Within HSE06, MoAs2 in C2/m (+1% biaxial strain in the (010) plane) is found to have an electronic DOS in a window of about ±0.2 eV centered on the Fermi energy of 0.185 states/eV per atom. SrCaIrGaO6 in Cm (+2% uniaxial strain along [001]) was studied in rMS-RPBEl, where its electronic DOS in a window of about ±0.2 eV centered on the Fermi energy equals 0.398 states/eV per atom, its spin polarisation near the Fermi level equals -78.15 % and its largest local spin magnetic moment μ_spin equals 1.066 μB. ordered W0.25Mo0.75 in P2/m was studied in PBEsol, where its electronic DOS in a window of about ±0.2 eV centered on the Fermi energy equals 0.588 states/eV per atom and its average electron speed at the Fermi level equals 7.115 10⁵ m/s. Within HSE06, VB2 (vanadium diboride) in R-3m (lattice fixed to that of CrB2) is found to have an electronic DOS in a window of about ±0.2 eV centered on the Fermi energy of 0.094 states/eV per atom.